Task: estimate the r2SCAN meta-GGA result for Ti$_3$WN$_4$ (space group No. 221).
Answer: field gradient Vzz (Ti) -1.22 ×10²¹ V/m², field gradient's asymmetry (Ti) 0.00, quadrupole coupling size (Ti) 7.29 MHz, highest NQR line (Ti) 1.56 MHz and field gradient Vzz (W) 0.00 ×10²¹ V/m²

Task: estimate the r2SCAN+rVV10 result for C16H12BrNO2 (space group P-1).
Answer: field gradient Vzz (N) -8.64 ×10²¹ V/m², field gradient's asymmetry (N) 0.09, quadrupole coupling size (N) 4.27 MHz, highest NQR line (N) 3.30 MHz, field gradient Vzz (Br) 82.5 ×10²¹ V/m² and field gradient's asymmetry (Br) 0.08

Q: What does r2SCAN+rVV10 give for NaAg$_2$GeF$_8$ (space group No. 10)?
A: The field gradient Vzz (Ge) is 5.21 ×10²¹ V/m², the field gradient's asymmetry (Ge) is 0.30, the quadrupole coupling size (Ge) is 24.7 MHz and the highest NQR line (Ge) is 4.08 MHz.

Task: estimate the r2SCAN meta-GGA result for PuSi (space group No. 62).
Answer: field gradient Vzz (Si) -3.01 ×10²¹ V/m² and field gradient's asymmetry (Si) 0.69

Task: estimate the r2SCAN meta-GGA result for Zr$_3$PdPt$_2$InAl$_2$ (space group No. 38).
Answer: field gradient Vzz (Pd) 7.21 ×10²¹ V/m², field gradient's asymmetry (Pd) 0.33, quadrupole coupling size (Pd) 115 MHz, highest NQR line (Pd) 33.8 MHz, field gradient Vzz (In) -5.32 ×10²¹ V/m² and field gradient's asymmetry (In) 0.95

Task: estimate the r2SCAN meta-GGA result for TmRu$_3$B$_2$ (space group No. 191).
Answer: field gradient Vzz (Ru) -6.89 ×10²¹ V/m², field gradient's asymmetry (Ru) 0.74, quadrupole coupling size (Ru) 76.7 MHz, highest NQR line (Ru) 21.2 MHz, field gradient Vzz (B) -0.18 ×10²¹ V/m² and field gradient's asymmetry (B) 0.00

Q: What does r2SCAN meta-GGA give for Cs2CeGe3O9 (space group P6_3/m)?
A: The field gradient Vzz (Cs) is 10.1 ×10²¹ V/m², the field gradient's asymmetry (Cs) is 0.00, the quadrupole coupling size (Cs) is 0.836 MHz, the highest NQR line (Cs) is 0.179 MHz, the field gradient Vzz (Ce) is -5.54 ×10²¹ V/m² and the field gradient's asymmetry (Ce) is 0.00.

Q: What does r2SCAN+rVV10 give for HgGa$_2$Po$_4$ (space group No. 82)?
A: The field gradient Vzz (Po) is -41.6 ×10²¹ V/m² and the field gradient's asymmetry (Po) is 0.61.